Simulation summary

The (010) surface of Sr6SeTe5 [C2/m] (6.9 Å film) was studied in r2SCAN+SOC (remark: doubtful: it includes the strain energy of another functional's geometry), where its γ_surf equals 0.67 J m-2. The (100) surface of CoFeHfSi2 [I-4m2] (slab thickness = 7.5 Å) was studied in GGA-PBEsol, where its γ_surf equals 2.92 J m-2. Within GGA-PBEsol, the (100) surface of GaIrSc [Pnma] (slab thickness = 12.6 Å) is found to have a γ_surf of 1.62 J m-2. Within HSE06, the (100) surface of MoTa3 [Pmma] (slab thickness = 6.9 Å) (remark: doubtful: it includes the strain energy of another functional's geometry) is found to have a γ_surf of 2.87 J m-2. Within optB86b-vdW, the (010) surface of La2O5Sn [Pbam] (slab thickness = 9.7 Å) (remark: doubtful: it includes the strain energy of another functional's geometry) is found to have a γ_surf of 1.51 J m-2. Within HSE06, the (100) surface of Au5SrZn [I-4m2] (slab thickness = 10.7 Å) (remark: doubtful: it includes the strain energy of another functional's geometry) is found to have a γ_surf of 0.85 J m-2. Within vdW-DF3-opt2, the (11-20) surface of BaInPtZn [R3m] (slab thickness = 9.0 Å) (remark: doubtful: it includes the strain energy of another functional's geometry) is found to have a γ_surf of 0.78 J m-2. Within GGA-PBEsol, the (100) surface of In3Al2P5 [C2] (4.5 Å film) is found to have a γ_surf of 1.07 J m-2. Within HSE06, the (110) surface of HfPd2Ag [P4/mmm] (9.6 Å film) (remark: doubtful: it includes the strain energy of another functional's geometry) is found to have a γ_surf of 1.42 J m-2. The (100) surface of NiRu4Si5 [C2/m] (slab thickness = 11.7 Å) was studied in HSE06 (remark: doubtful: it includes the strain energy of another functional's geometry), where its γ_surf equals 1.61 J m-2. Within vdW-DF-C09, the (100) surface of P2PdRb2 [Cmcm] (slab thickness = 13.0 Å) (remark: doubtful: it includes the strain energy of another functional's geometry) is found to have a γ_surf of 0.50 J m-2. The (100) surface of Bi2PdY [P4/nmm] (slab thickness = 4.6 Å) was studied in vdW-DF3-opt2 (remark: doubtful: it includes the strain energy of another functional's geometry), where its γ_surf equals 0.81 J m-2. Within GGA-PBEsol, the (111) surface of PuRh3 [Pm-3m] (slab thickness = 4.5 Å) is found to have a γ_surf of 2.08 J m-2. Within r²SCAN, the (010) surface of Cs3NaTe4 [Immm] (slab thickness = 9.7 Å) is found to have a γ_surf of 0.33 J m-2. The (100) surface of AlAsB2P2 [I-4m2] (slab thickness = 6.9 Å) was studied in SCAN (remark: doubtful: it includes the strain energy of another functional's geometry), where its γ_surf equals 1.25 J m-2. The (11-20) surface of Sn2SrTe3 [P-3m1] (slab thickness = 6.8 Å) was studied in PET-OMat-S (machine-learned potential), where its γ_surf equals 0.43 J m-2. The (11-20) surface of B3GaN3P [P3m1] (slab thickness = 5.8 Å) was studied in PET-OMAD-S (machine-learned potential), where its γ_surf equals -0.38 J m-2. The (10-10) surface of AuInNi2 [P6mm] (slab thickness = 10.2 Å) was studied in GGA-PBEsol, where its γ_surf equals 1.36 J m-2. Within GGA-PBEsol, the (110) surface of C2N2Nb3Zr [P4/mmm] (slab thickness = 4.5 Å) is found to have a γ_surf of 1.67 J m-2. The (110) surface of Co2InTa [Fm-3m] (slab thickness = 6.4 Å) was studied in r²SCAN, where its γ_surf equals 2.26 J m-2. The (100) surface of Rh2O3(II)-type gallia (slab thickness = 14.7 Å) was studied in HISS (remark: doubtful: it includes the strain energy of another functional's geometry), where its γ_surf equals 1.29 J m-2. Within HSE06, the (110) surface of AuCaPtSr [F-43m] (slab thickness = 7.6 Å) (remark: doubtful: it includes the strain energy of another functional's geometry) is found to have a γ_surf of 0.56 J m-2. Within GGA-PBEsol, the (110) surface of CrB-type GeY [Cmcm] (slab thickness = 11.8 Å) is found to have a γ_surf of 1.69 J m-2. Within LDA, the (110) surface of Bi2F2OS [Pmc2_1] (slab thickness = 6.9 Å) (remark: doubtful: it includes the strain energy of another functional's geometry) is found to have a γ_surf of 0.47 J m-2. The (100) surface of Ir5Ta [Cmmm] (slab thickness = 3.9 Å) was studied in HSE12s (remark: doubtful: it includes the strain energy of another functional's geometry), where its γ_surf equals 3.54 J m-2. Within HSE06, the (100) surface of GeIrLaN [P4/nmm] (slab thickness = 12.1 Å) (remark: doubtful: it includes the strain energy of another functional's geometry) is found to have a γ_surf of 1.33 J m-2. Within MACE-MPA-0 (machine-learned potential), the (100) surface of AgCa2Pd2 [Immm] (slab thickness = 4.5 Å) is found to have a γ_surf of 0.79 J m-2. The (100) surface of B3Hf2 [Cmcm] (slab thickness = 3.4 Å) was studied in r²SCAN, where its γ_surf equals 3.34 J m-2. The (100) surface of Co5Ni2Rh [Pmmn] (slab thickness = 4.0 Å) was studied in PET-OMat-S (machine-learned potential), where its γ_surf equals 1.99 J m-2. Within HSE06, the (10-11) surface of SrZn2 [P6/mmm] (slab thickness = 14.2 Å) (remark: doubtful: it includes the strain energy of another functional's geometry) is found to have a γ_surf of 0.57 J m-2. Within GGA-PBEsol, the (100) surface of Fe4Pd4Ni5 [I4/m] (4.7 Å film) is found to have a γ_surf of 2.32 J m-2. Within r2SCAN+SOC, the (110) surface of TiTaMoAl [P4mm] (4.6 Å film) (remark: doubtful: it includes the strain energy of another functional's geometry) is found to have a γ_surf of 2.27 J m-2.